Relaxed structures from a DFT study of H at the coincidence interface of Cu(111) with Al-terminated α-Al2O3(0001)

They can include metastable forms and reference structures, such as a clean host or a free molecule. Learned potentials proposed many of the starting structures, and made any amorphous part.

A periodic cell (Al32Cu95HO48), relaxed in r2SCAN with the first 29 atoms held:
176
Lattice="8.8491 2.1896 0 -6.3208 6.5688 0 0 0 25.072" pbc="T T T"
O 0.329 1.472 20.946
O -5.209 5.547 20.946
O 1.09 8.306 20.946
O -2.054 2.278 20.986
O 4.766 2.576 20.965
O 2.378 3.343 20.965
O -0.176 3.919 20.971
O -2.837 4.761 20.971
O 4.236 5.027 20.965
O 1.584 5.838 20.986
O -0.777 6.645 20.971
O -3.319 7.209 20.986
Al 1.89 1.812 21.514
Al 6.335 2.918 21.514
Al -1.263 5.108 21.515
Al 3.155 6.215 21.514
Cu -2.489 2.88 23.58
Cu 0.013 2.957 23.582
Cu -3.765 5.079 23.582
Cu 1.279 5.161 23.58
Cu -2.58 7.284 23.58
Cu -0.038 7.289 23.582
Cu 2.517 2.939 23.73
Cu 5.046 2.898 23.73
Cu 3.817 5.109 23.73
Cu 1.235 0.764 23.788
Cu 7.571 2.875 23.788
Cu 2.574 7.307 23.788
Cu -1.263 5.108 23.91
Cu -1.257 2.211 0.644
Cu -3.783 6.539 0.644
Cu 1.229 6.563 0.643
Cu 1.242 2.203 0.684
Cu 3.771 2.179 0.658
Cu 6.309 2.161 0.684
Cu -2.564 4.338 0.68
Cu 0.041 4.367 0.683
Cu 2.525 4.392 0.657
Cu 5.064 4.364 0.658
Cu -1.288 6.609 0.683
Cu 3.81 6.57 0.687
Cu 2.523 8.754 0.727
Cu 2.508 1.442 2.712
Cu -0.015 1.455 2.738
Cu 5.035 1.46 2.737
Cu -1.275 3.644 2.716
Cu 1.263 3.639 2.739
Cu 3.778 3.639 2.715
Cu 6.315 3.636 2.713
Cu -5.065 5.826 2.739
Cu -2.541 5.823 2.717
Cu -0.02 5.829 2.715
Cu 2.512 5.836 2.712
Cu 5.038 5.817 2.738
Cu 1.246 8.014 2.737
Cu 1.241 0.715 4.797
Cu -2.546 2.901 4.781
Cu -0.027 2.906 4.781
Cu 2.508 2.906 4.787
Cu 5.032 2.908 4.787
Cu 7.562 2.906 4.794
Cu -3.813 5.097 4.785
Cu -1.287 5.096 4.784
Cu 1.242 5.103 4.779
Cu 3.769 5.093 4.786
Cu -2.558 7.284 4.778
Cu -0.023 7.282 4.782
Cu 2.504 7.284 4.794
Cu 1.229 2.177 6.842
Cu 3.747 2.17 6.848
Cu 6.289 2.169 6.843
Cu -2.562 4.364 6.833
Cu -0.032 4.355 6.828
Cu 2.502 4.377 6.845
Cu 5.034 4.35 6.846
Cu -1.296 6.555 6.831
Cu 3.763 6.552 6.844
Cu -1.298 2.167 6.864
Cu -3.826 6.555 6.864
Cu 1.234 6.553 6.861
Cu 2.495 8.737 6.856
Cu -0.029 1.418 8.906
Cu 4.985 1.444 8.876
Cu -1.329 3.634 8.89
Cu 3.754 3.627 8.889
Cu 1.252 3.656 8.873
Cu -5.105 5.818 8.912
Cu -2.546 5.834 8.898
Cu -0.043 5.784 8.878
Cu 5.027 5.782 8.871
Cu 1.227 8.016 8.923
Cu 2.46 1.44 8.951
Cu 6.298 3.607 8.953
Cu 2.492 5.845 8.952
Cu 0.018 2.933 10.798
Cu -3.827 4.996 10.822
Cu -0.129 7.306 10.825
Cu 2.468 2.926 10.984
Cu 4.999 2.861 10.962
Cu -1.364 5.041 11.018
Cu 3.775 5.085 10.955
Cu 1.202 0.69 11.098
Cu -2.574 2.858 11.077
Cu 7.576 2.887 11.088
Cu 1.252 5.078 11.081
Cu -2.612 7.287 11.059
Cu 2.509 7.316 11.06
H -0.071 5.942 11.836
Cu -0.845 2.436 12.838
Cu -3.783 6.045 12.844
Cu 3.787 3.653 12.861
Cu 0.86 6.84 12.874
Al 0.02 0.018 13.629
Al 4.438 1.113 13.648
Al 5.676 5.486 13.645
Al 1.275 4.339 13.679
O 0.758 2.834 14.317
O 5.203 3.97 14.348
O -4.225 4.489 14.308
O -2.365 6.168 14.348
O -0.316 7.984 14.304
O -1.059 1.158 14.372
O 3.369 2.277 14.356
O -1.618 3.614 14.352
O 2.822 4.709 14.358
O 0.231 5.532 14.381
O -4.769 6.908 14.375
O 2.066 7.268 14.36
Al 1.896 1.834 15.304
Al 6.316 2.905 15.292
Al -1.257 5.106 15.298
Al 3.183 6.207 15.297
Al -0.634 2.55 15.631
Al 3.799 3.651 15.638
Al -3.783 5.844 15.629
Al 0.637 6.926 15.637
O 7.303 1.892 16.544
O 4.948 2.572 16.542
O 2.291 3.19 16.546
O 6.713 4.275 16.547
O -2.636 4.769 16.543
O 4.154 5.185 16.545
O -0.867 6.469 16.548
O 3.563 7.565 16.544
O 2.883 0.807 16.551
O 0.524 1.488 16.551
O -0.28 4.082 16.55
O 1.797 5.864 16.55
Al -3.154 3.283 17.464
Al 1.266 4.381 17.466
Al -6.317 6.567 17.456
Al -1.894 7.661 17.466
Al 1.899 1.825 17.91
Al 6.322 2.918 17.906
Al -1.261 5.108 17.909
Al 3.165 6.202 17.908
O -0.974 1.038 18.757
O 3.453 2.131 18.768
O 0.855 3.018 18.762
O -1.775 3.611 18.768
O 5.281 4.111 18.767
O -4.13 4.321 18.76
O 2.652 4.705 18.767
O 0.292 5.414 18.768
O -2.302 6.3 18.768
O -4.93 6.893 18.759
O 2.119 7.393 18.758
O -0.509 7.987 18.76
Al -0.634 2.554 19.802
Al 3.794 3.649 19.811
Al -3.789 5.84 19.802
Al 0.636 6.931 19.802
Al 4.433 1.1 20.04
Al 1.267 4.37 20.04
Al 5.682 5.476 20.04
Al -6.319 6.568 20.024

A periodic cell (Al32Cu94HO48), relaxed in r2SCAN with the first 29 atoms held:
175
Lattice="8.8491 2.1896 0 -6.3208 6.5688 0 0 0 25.072" pbc="T T T"
O 0.329 1.472 20.946
O -5.209 5.547 20.946
O 1.09 8.306 20.946
O -2.054 2.278 20.986
O 4.766 2.576 20.965
O 2.378 3.343 20.965
O -0.176 3.919 20.971
O -2.837 4.761 20.971
O 4.236 5.027 20.965
O 1.584 5.838 20.986
O -0.777 6.645 20.971
O -3.319 7.209 20.986
Al 1.89 1.812 21.514
Al 6.335 2.918 21.514
Al -1.263 5.108 21.515
Al 3.155 6.215 21.514
Cu -2.489 2.88 23.58
Cu 0.013 2.957 23.582
Cu -3.765 5.079 23.582
Cu 1.279 5.161 23.58
Cu -2.58 7.284 23.58
Cu -0.038 7.289 23.582
Cu 2.517 2.939 23.73
Cu 5.046 2.898 23.73
Cu 3.817 5.109 23.73
Cu 1.235 0.764 23.788
Cu 7.571 2.875 23.788
Cu 2.574 7.307 23.788
Cu -1.263 5.108 23.91
Cu -1.25 2.212 0.653
Cu 1.249 2.205 0.691
Cu 3.779 2.182 0.665
Cu 6.315 2.164 0.691
Cu -2.557 4.34 0.69
Cu 0.047 4.369 0.69
Cu 2.532 4.393 0.666
Cu 5.071 4.366 0.666
Cu -3.775 6.542 0.652
Cu -6.319 6.567 0.734
Cu -1.279 6.609 0.691
Cu 1.238 6.565 0.653
Cu 3.817 6.572 0.691
Cu 2.522 1.446 2.725
Cu -1.262 3.648 2.734
Cu 3.792 3.642 2.732
Cu 6.328 3.64 2.726
Cu -2.526 5.827 2.734
Cu -0.007 5.832 2.735
Cu 2.527 5.84 2.726
Cu 0 1.459 2.753
Cu 5.049 1.462 2.753
Cu 1.276 3.643 2.753
Cu -5.052 5.829 2.753
Cu 5.051 5.821 2.753
Cu 1.259 8.019 2.752
Cu 1.263 0.721 4.816
Cu -2.528 2.906 4.802
Cu -0.007 2.913 4.806
Cu 2.527 2.912 4.809
Cu 5.052 2.913 4.809
Cu 7.581 2.914 4.817
Cu -3.793 5.104 4.807
Cu -1.268 5.101 4.815
Cu 1.264 5.108 4.802
Cu 3.789 5.099 4.809
Cu -2.538 7.289 4.802
Cu -0.002 7.287 4.807
Cu 2.523 7.29 4.817
Cu -1.275 2.176 6.896
Cu 1.253 2.182 6.874
Cu 3.77 2.178 6.874
Cu 6.314 2.175 6.874
Cu -2.54 4.367 6.865
Cu -0.002 4.366 6.865
Cu 2.53 4.384 6.877
Cu 5.059 4.356 6.875
Cu -3.8 6.564 6.898
Cu -1.271 6.564 6.866
Cu 1.262 6.557 6.897
Cu 3.79 6.561 6.874
Cu 2.522 8.748 6.88
Cu -0.004 1.433 8.946
Cu 5.006 1.466 8.912
Cu -1.289 3.649 8.927
Cu 3.785 3.635 8.926
Cu 1.297 3.663 8.913
Cu -5.077 5.827 8.948
Cu -2.516 5.831 8.929
Cu -0.013 5.803 8.927
Cu 5.052 5.777 8.914
Cu 1.265 8.024 8.948
Cu 2.493 1.453 8.995
Cu 6.321 3.608 8.997
Cu 2.539 5.845 8.995
Cu 0.083 2.965 10.849
Cu -3.793 4.984 10.856
Cu -0.106 7.328 10.852
Cu 1.235 0.697 11.113
Cu -2.496 2.893 11.069
Cu 2.518 2.931 11.073
Cu 5.027 2.886 11.073
Cu 7.604 2.895 11.115
Cu -1.274 5.091 11.084
Cu 1.243 5.135 11.07
Cu 3.808 5.081 11.073
Cu -2.564 7.253 11.066
Cu 2.517 7.311 11.109
H 3.785 3.632 11.944
Cu -0.839 2.451 12.865
Cu -3.775 6.058 12.866
Cu 0.819 6.804 12.865
Al 4.427 1.168 13.688
Al 1.33 4.337 13.688
Al 5.624 5.435 13.688
Al -6.319 6.566 13.657
O 3.317 2.274 14.336
O 0.743 2.842 14.302
O -1.645 3.61 14.336
O 5.22 3.921 14.336
O -4.227 4.501 14.303
O 2.843 4.745 14.336
O 0.224 5.524 14.336
O -2.368 6.186 14.336
O -0.306 7.976 14.303
O -1.057 1.159 14.375
O -4.784 6.901 14.375
O 2.051 7.259 14.374
Al 1.896 1.838 15.294
Al 6.309 2.908 15.295
Al -1.263 5.107 15.271
Al 3.175 6.195 15.294
Al 3.793 3.647 15.51
Al -0.638 2.551 15.631
Al -3.789 5.843 15.632
Al 0.637 6.927 15.632
O 0.52 1.488 16.547
O 7.3 1.892 16.547
O 4.937 2.575 16.528
O 2.292 3.193 16.528
O -0.281 4.088 16.533
O -2.636 4.766 16.533
O 4.15 5.175 16.528
O -0.872 6.467 16.533
O 3.56 7.562 16.547
O 2.874 0.799 16.558
O 6.72 4.275 16.557
O 1.786 5.869 16.557
Al 4.424 1.101 17.449
Al 1.272 4.375 17.448
Al 5.684 5.467 17.449
Al -6.32 6.567 17.453
Al 1.902 1.828 17.895
Al 6.316 2.92 17.895
Al -1.263 5.108 17.895
Al 3.163 6.196 17.895
O -0.979 1.036 18.76
O 3.45 2.13 18.768
O 0.854 3.017 18.756
O -1.776 3.613 18.765
O 5.28 4.11 18.768
O -4.133 4.319 18.756
O 2.65 4.704 18.768
O 0.288 5.411 18.765
O -2.302 6.3 18.765
O -4.932 6.897 18.76
O 2.121 7.39 18.76
O -0.511 7.987 18.757
Al -0.634 2.554 19.792
Al 3.793 3.648 19.803
Al -3.79 5.841 19.792
Al 0.635 6.93 19.792
Al 4.432 1.099 20.031
Al 1.266 4.37 20.031
Al 5.682 5.476 20.031
Al -6.32 6.568 20.019

A periodic cell (Al32Cu94HO48), relaxed in r2SCAN with the first 29 atoms held:
175
Lattice="8.8491 2.1896 0 -6.3208 6.5688 0 0 0 25.072" pbc="T T T"
O 0.329 1.472 20.946
O -5.209 5.547 20.946
O 1.09 8.306 20.946
O -2.054 2.278 20.986
O 4.766 2.576 20.965
O 2.378 3.343 20.965
O -0.176 3.919 20.971
O -2.837 4.761 20.971
O 4.236 5.027 20.965
O 1.584 5.838 20.986
O -0.777 6.645 20.971
O -3.319 7.209 20.986
Al 1.89 1.812 21.514
Al 6.335 2.918 21.514
Al -1.263 5.108 21.515
Al 3.155 6.215 21.514
Cu -2.489 2.88 23.58
Cu 0.013 2.957 23.582
Cu -3.765 5.079 23.582
Cu 1.279 5.161 23.58
Cu -2.58 7.284 23.58
Cu -0.038 7.289 23.582
Cu 2.517 2.939 23.73
Cu 5.046 2.898 23.73
Cu 3.817 5.109 23.73
Cu 1.235 0.764 23.788
Cu 7.571 2.875 23.788
Cu 2.574 7.307 23.788
Cu -1.263 5.108 23.91
Cu -1.251 2.209 0.648
Cu -3.777 6.538 0.647
Cu 1.236 6.561 0.647
Cu 1.246 2.202 0.688
Cu 3.776 2.178 0.66
Cu 6.315 2.16 0.688
Cu -2.559 4.336 0.683
Cu 0.047 4.366 0.685
Cu 2.532 4.39 0.662
Cu 5.07 4.361 0.662
Cu -1.281 6.608 0.685
Cu 3.815 6.569 0.689
Cu 2.529 8.754 0.73
Cu 2.519 1.44 2.715
Cu -0.004 1.453 2.748
Cu 5.046 1.456 2.742
Cu -1.264 3.64 2.721
Cu 1.274 3.638 2.746
Cu 3.789 3.635 2.724
Cu 6.327 3.634 2.72
Cu -5.055 5.822 2.745
Cu -2.529 5.819 2.721
Cu -0.01 5.824 2.723
Cu 2.522 5.834 2.72
Cu 5.049 5.813 2.742
Cu 1.258 8.01 2.742
Cu 1.259 0.712 4.802
Cu -2.53 2.897 4.79
Cu -0.01 2.906 4.793
Cu 2.526 2.902 4.797
Cu 5.051 2.902 4.796
Cu 7.579 2.899 4.804
Cu -3.797 5.092 4.791
Cu -1.271 5.089 4.794
Cu 1.258 5.098 4.795
Cu 3.785 5.09 4.795
Cu -2.542 7.279 4.783
Cu -0.005 7.278 4.787
Cu 2.52 7.28 4.809
Cu 1.251 2.172 6.849
Cu -2.541 4.356 6.846
Cu -1.271 6.547 6.832
Cu -1.274 2.157 6.865
Cu 3.772 2.162 6.858
Cu 6.313 2.158 6.857
Cu 5.055 4.346 6.856
Cu -0.012 4.356 6.855
Cu 2.529 4.369 6.859
Cu -3.803 6.55 6.87
Cu 1.252 6.548 6.884
Cu 3.784 6.55 6.858
Cu 2.525 8.739 6.872
Cu -0.001 1.433 8.939
Cu 2.485 1.442 8.946
Cu 5.02 1.442 8.884
Cu -1.308 3.612 8.901
Cu 3.785 3.617 8.91
Cu 1.276 3.652 8.89
Cu -5.068 5.817 8.941
Cu -2.53 5.807 8.896
Cu -0.013 5.759 8.931
Cu 5.055 5.78 8.892
Cu 1.282 8.02 8.931
Cu 6.325 3.594 8.961
Cu 2.525 5.834 8.961
H -1.324 6.386 10.063
Cu 0.045 2.994 10.83
Cu -3.772 4.991 10.848
Cu -0.072 7.301 10.846
Cu 2.495 2.932 10.983
Cu 5.037 2.865 10.996
Cu 3.844 5.093 10.977
Cu 1.237 0.695 11.093
Cu -2.512 2.871 11.065
Cu 7.608 2.892 11.097
Cu 1.311 5.113 11.091
Cu -2.581 7.284 11.076
Cu 2.516 7.314 11.089
Cu -0.828 2.406 12.844
Cu 3.782 3.647 12.871
Cu -3.819 6.07 12.852
Cu 0.863 6.838 12.857
Al 0.002 0 13.648
Al 4.451 1.107 13.633
Al 1.259 4.349 13.636
Al 5.667 5.492 13.629
O 0.758 2.844 14.311
O -1.62 3.613 14.328
O 5.198 3.976 14.344
O -4.235 4.489 14.308
O 0.212 5.548 14.334
O -2.38 6.167 14.331
O -0.315 7.991 14.311
O -1.062 1.158 14.381
O 3.373 2.268 14.351
O 2.805 4.703 14.351
O -4.786 6.909 14.386
O 2.059 7.262 14.388
Al 1.894 1.839 15.298
Al 6.309 2.91 15.295
Al -1.264 5.109 15.275
Al 3.176 6.198 15.298
Al -0.635 2.553 15.626
Al 3.793 3.649 15.632
Al -3.791 5.843 15.628
Al 0.636 6.931 15.629
O 2.88 0.807 16.548
O 4.944 2.576 16.543
O 2.289 3.189 16.544
O -0.281 4.089 16.534
O 6.711 4.28 16.545
O -2.638 4.767 16.533
O 4.148 5.181 16.543
O 1.789 5.861 16.549
O -0.872 6.469 16.535
O 0.52 1.492 16.551
O 7.298 1.895 16.55
O 3.562 7.561 16.552
Al 0.001 0 17.454
Al -3.157 3.284 17.46
Al 1.263 4.38 17.461
Al -1.896 7.661 17.461
Al 1.897 1.825 17.907
Al 6.321 2.919 17.905
Al -1.264 5.109 17.898
Al 3.162 6.203 17.907
O -0.976 1.039 18.759
O 3.451 2.13 18.767
O 0.853 3.019 18.759
O -1.775 3.612 18.763
O 5.28 4.111 18.766
O -4.131 4.32 18.759
O 2.65 4.705 18.767
O 0.288 5.413 18.764
O -2.303 6.3 18.764
O -4.932 6.894 18.759
O 2.117 7.393 18.759
O -0.512 7.986 18.759
Al -0.634 2.554 19.799
Al 3.793 3.649 19.81
Al -3.79 5.841 19.8
Al 0.634 6.93 19.8
Al 4.432 1.099 20.038
Al 1.266 4.37 20.038
Al 5.682 5.476 20.038
Al -6.32 6.568 20.024

A periodic cell (Al32Cu94HO48), relaxed in r2SCAN with the first 29 atoms held:
175
Lattice="8.8491 2.1896 0 -6.3208 6.5688 0 0 0 25.072" pbc="T T T"
O 0.329 1.472 20.946
O -5.209 5.547 20.946
O 1.09 8.306 20.946
O -2.054 2.278 20.986
O 4.766 2.576 20.965
O 2.378 3.343 20.965
O -0.176 3.919 20.971
O -2.837 4.761 20.971
O 4.236 5.027 20.965
O 1.584 5.838 20.986
O -0.777 6.645 20.971
O -3.319 7.209 20.986
Al 1.89 1.812 21.514
Al 6.335 2.918 21.514
Al -1.263 5.108 21.515
Al 3.155 6.215 21.514
Cu -2.489 2.88 23.58
Cu 0.013 2.957 23.582
Cu -3.765 5.079 23.582
Cu 1.279 5.161 23.58
Cu -2.58 7.284 23.58
Cu -0.038 7.289 23.582
Cu 2.517 2.939 23.73
Cu 5.046 2.898 23.73
Cu 3.817 5.109 23.73
Cu 1.235 0.764 23.788
Cu 7.571 2.875 23.788
Cu 2.574 7.307 23.788
Cu -1.263 5.108 23.91
Cu -3.747 6.518 0.649
Cu 6.344 2.137 0.693
Cu -1.219 2.189 0.654
Cu 1.28 2.181 0.7
Cu 3.807 2.154 0.664
Cu -2.526 4.315 0.692
Cu 0.076 4.347 0.685
Cu 5.101 4.343 0.663
Cu 2.565 4.367 0.672
Cu -6.293 6.545 0.737
Cu 1.268 6.54 0.657
Cu 3.844 6.549 0.688
Cu -1.247 6.585 0.7
Cu 2.579 1.398 2.729
Cu -1.203 3.605 2.732
Cu 3.853 3.593 2.73
Cu 6.386 3.593 2.727
Cu -4.998 5.781 2.749
Cu -2.47 5.78 2.734
Cu 0.053 5.787 2.742
Cu 2.582 5.795 2.731
Cu 5.107 5.774 2.747
Cu 0.055 1.415 2.761
Cu 5.107 1.416 2.76
Cu 1.333 3.6 2.757
Cu 1.314 7.972 2.76
Cu 1.339 0.647 4.811
Cu -2.444 2.841 4.793
Cu 2.617 2.842 4.806
Cu 5.14 2.842 4.817
Cu 7.662 2.844 4.827
Cu 0.076 2.853 4.811
Cu -3.712 5.033 4.798
Cu -1.182 5.039 4.816
Cu 1.346 5.042 4.815
Cu 3.872 5.03 4.798
Cu -2.453 7.219 4.809
Cu 0.078 7.223 4.822
Cu 2.602 7.221 4.825
Cu 1.366 2.089 6.846
Cu -1.167 2.095 6.889
Cu 3.896 2.081 6.887
Cu 6.425 2.087 6.907
Cu -2.426 4.285 6.853
Cu 0.103 4.291 6.883
Cu 2.645 4.292 6.87
Cu 5.17 4.272 6.861
Cu -3.694 6.466 6.879
Cu -1.156 6.477 6.892
Cu 1.359 6.475 6.921
Cu 3.894 6.47 6.86
Cu 2.622 8.654 6.899
Cu 0.129 1.336 8.923
Cu -1.167 3.542 8.931
Cu 1.424 3.54 8.877
Cu 3.936 3.518 8.92
Cu -4.938 5.707 8.938
Cu -2.377 5.723 8.931
Cu 5.188 5.693 8.88
Cu 2.638 1.322 8.951
Cu 5.18 1.33 8.982
Cu 6.451 3.51 8.995
Cu 0.127 5.699 9
Cu 2.656 5.744 8.97
Cu 1.39 7.917 9.02
Cu 0.218 2.833 10.838
Cu -3.604 4.885 10.862
Cu 3.966 4.996 10.945
Cu 1.376 0.587 11.039
Cu 2.671 2.771 10.951
Cu 0.148 7.144 11.049
Cu 5.175 2.726 11.077
Cu -2.407 2.759 11.063
Cu 7.761 2.81 11.131
Cu -1.084 4.926 11.122
Cu 1.456 4.962 11.074
Cu -2.395 7.118 11.085
Cu 2.689 7.205 11.133
Cu -3.848 5.977 12.848
Cu -0.793 2.511 12.856
Cu 3.75 3.667 12.863
Al 4.32 1.08 13.526
Al 5.657 5.497 13.62
H 0.313 7.75 13.609
Al 2.518 8.749 13.626
Al 1.2 4.463 13.653
O 5.931 1.471 14.216
O -1.084 1.166 14.348
O 3.36 2.281 14.335
O 0.743 2.902 14.3
O 5.181 3.992 14.346
O -4.253 4.498 14.294
O 2.78 4.727 14.34
O 1.986 7.276 14.347
O -1.653 3.627 14.362
O 0.15 5.605 14.371
O -2.411 6.188 14.365
O -4.8 6.93 14.355
Al 1.873 1.862 15.275
Al 6.306 2.961 15.311
Al -1.286 5.131 15.293
Al 3.142 6.235 15.265
Al -0.643 2.58 15.622
Al 3.773 3.672 15.618
Al -3.805 5.863 15.629
Al 0.644 6.89 15.641
O 2.861 0.826 16.544
O 0.504 1.502 16.532
O 7.276 1.896 16.519
O 4.934 2.58 16.513
O 2.276 3.201 16.535
O -2.655 4.786 16.546
O 4.139 5.201 16.529
O -0.882 6.494 16.542
O 3.543 7.576 16.534
O -0.298 4.101 16.554
O 6.707 4.29 16.551
O 1.79 5.86 16.555
Al 8.835 2.198 17.442
Al 4.411 1.105 17.457
Al -3.17 3.298 17.459
Al 1.254 4.381 17.468
Al 1.89 1.828 17.897
Al 6.311 2.924 17.909
Al -1.271 5.115 17.907
Al 3.157 6.206 17.897
O 2.109 7.398 18.748
O -0.982 1.041 18.75
O 3.446 2.137 18.76
O 0.849 3.019 18.758
O -1.783 3.616 18.767
O 5.271 4.116 18.76
O -4.14 4.325 18.758
O 2.645 4.708 18.765
O 0.283 5.418 18.768
O -2.31 6.308 18.765
O -4.939 6.898 18.751
O -0.517 7.993 18.756
Al -0.637 2.556 19.801
Al 3.79 3.651 19.81
Al -3.793 5.843 19.8
Al 0.633 6.932 19.801
Al 0 0 20.02
Al 4.431 1.101 20.038
Al 1.265 4.371 20.04
Al 5.68 5.478 20.039

A slab (Al32Cu94HO48), relaxed in r2SCAN with the first 29 atoms held:
175
Lattice="8.8491 2.1896 0 -6.3208 6.5688 0 0 0 36.88" pbc="T T F"
O 0.33 1.472 13.375
O -2.054 2.278 13.415
O 4.767 2.576 13.393
O 2.378 3.343 13.393
O -0.175 3.919 13.4
O -2.837 4.761 13.4
O 4.237 5.027 13.393
O -5.208 5.547 13.375
O 1.584 5.838 13.415
O -0.777 6.645 13.4
O -3.318 7.209 13.415
O 1.09 8.306 13.375
Al 1.89 1.812 13.943
Al 6.336 2.918 13.943
Al -1.263 5.108 13.944
Al 3.155 6.215 13.943
Cu -2.489 2.88 16.008
Cu 0.013 2.957 16.011
Cu -3.764 5.079 16.011
Cu 1.28 5.161 16.008
Cu -2.579 7.284 16.008
Cu -0.038 7.289 16.011
Cu 1.235 0.764 16.216
Cu 2.517 2.939 16.158
Cu 5.047 2.898 16.158
Cu 7.571 2.875 16.216
Cu 3.818 5.109 16.158
Cu 2.575 7.307 16.216
Cu -1.263 5.108 16.338
Al -3.159 3.283 6.5
Al 1.266 4.379 6.5
Al -6.319 6.568 6.5
Al -1.895 7.663 6.5
O -1.109 1.205 6.766
O 3.316 2.299 6.766
O 0.777 2.815 6.766
O -1.56 3.643 6.767
O 5.201 3.91 6.766
O -4.268 4.488 6.766
O 2.864 4.737 6.766
O 0.155 5.583 6.767
O -2.383 6.099 6.767
O -4.721 6.927 6.766
O 2.041 7.194 6.766
O -0.297 8.021 6.766
Al 1.898 1.824 7.717
Al 6.322 2.919 7.717
Al -1.263 5.108 7.72
Al 3.162 6.203 7.718
Al -0.631 2.554 7.954
Al 3.794 3.649 7.954
Al -3.791 5.838 7.954
Al 0.633 6.933 7.954
O 2.886 0.793 8.974
O 0.511 1.485 8.972
O 7.309 1.888 8.972
O 4.935 2.58 8.975
O 2.298 3.195 8.975
O -0.276 4.077 8.976
O 6.721 4.29 8.974
O -2.649 4.77 8.976
O 4.149 5.171 8.975
O 1.775 5.863 8.974
O -0.863 6.478 8.976
O 3.561 7.573 8.972
Al -3.159 3.284 9.878
Al 1.265 4.378 9.878
Al -6.319 6.568 9.872
Al -1.894 7.663 9.878
Al 1.899 1.825 10.303
Al 6.321 2.919 10.303
Al -1.263 5.108 10.305
Al 3.162 6.201 10.303
O -0.982 1.035 11.194
O 3.445 2.126 11.204
O 0.86 3.013 11.196
O -1.775 3.619 11.204
O 5.287 4.108 11.203
O -4.139 4.317 11.196
O 2.65 4.712 11.203
O 0.284 5.409 11.204
O -2.297 6.297 11.204
O -4.931 6.902 11.194
O 2.124 7.388 11.194
O -0.51 7.995 11.196
Al -0.633 2.554 12.204
Al 3.794 3.649 12.213
Al -3.79 5.84 12.204
Al 0.634 6.931 12.204
Al -6.319 6.568 12.437
Al 4.432 1.099 12.451
Al 1.266 4.37 12.451
Al 5.683 5.477 12.451
Cu -1.248 2.211 18.142
Cu -3.775 6.539 18.14
Cu 1.237 6.562 18.142
Cu 1.249 2.202 18.184
Cu 3.778 2.179 18.158
Cu 6.317 2.161 18.183
Cu -2.557 4.336 18.183
Cu 0.049 4.368 18.184
Cu 2.534 4.392 18.159
Cu 5.071 4.362 18.16
Cu -1.28 6.608 18.185
Cu 3.817 6.571 18.183
Cu 2.53 8.754 18.237
Cu 2.521 1.438 20.212
Cu -0.001 1.458 20.247
Cu 5.048 1.459 20.24
Cu -1.258 3.642 20.221
Cu 1.278 3.639 20.24
Cu 3.793 3.637 20.224
Cu 6.332 3.636 20.213
Cu -5.048 5.823 20.246
Cu -2.529 5.819 20.221
Cu -0.006 5.83 20.222
Cu 2.524 5.838 20.213
Cu 5.05 5.814 20.239
Cu 1.257 8.011 20.246
Cu 1.259 0.713 22.304
Cu -2.524 2.902 22.283
Cu -0.001 2.913 22.298
Cu 2.526 2.9 22.29
Cu 5.058 2.909 22.291
Cu 7.585 2.905 22.305
Cu -3.791 5.089 22.298
Cu -1.268 5.095 22.293
Cu 1.259 5.104 22.284
Cu 3.784 5.097 22.289
Cu -2.539 7.278 22.283
Cu -0.011 7.283 22.297
Cu 2.523 7.287 22.305
Cu 3.787 2.165 24.338
Cu 2.515 4.366 24.339
Cu 5.055 4.367 24.338
Cu -1.259 2.176 24.365
Cu 1.253 2.172 24.358
Cu 6.317 2.17 24.358
Cu -2.527 4.357 24.359
Cu -0.007 4.373 24.359
Cu -3.804 6.54 24.365
Cu -1.281 6.547 24.359
Cu 1.249 6.562 24.366
Cu 3.786 6.556 24.358
Cu 2.521 8.742 24.392
Cu 2.519 1.422 26.395
Cu 5.043 1.427 26.399
Cu -1.26 3.627 26.436
Cu 1.251 3.633 26.401
Cu 3.784 3.624 26.371
Cu 6.324 3.631 26.395
Cu -2.541 5.801 26.433
Cu -0.017 5.824 26.435
Cu 2.508 5.822 26.396
Cu 5.057 5.814 26.401
Cu 0.001 1.442 26.459
Cu -5.065 5.803 26.457
Cu 1.245 8.01 26.459
Cu 2.48 2.86 28.398
Cu 5.095 2.872 28.397
Cu 3.777 5.131 28.398
Cu 1.266 0.686 28.505
Cu -2.513 2.901 28.486
Cu 0.004 2.909 28.513
Cu 7.585 2.908 28.507
Cu -3.793 5.062 28.509
Cu -1.273 5.081 28.49
Cu 1.236 5.097 28.486
Cu -2.541 7.245 28.483
Cu -0.028 7.274 28.51
Cu 2.501 7.27 28.505
Cu 3.8 2.214 30.339
Cu 2.561 4.308 30.34
Cu 4.994 4.332 30.339
H 3.785 3.616 31.38
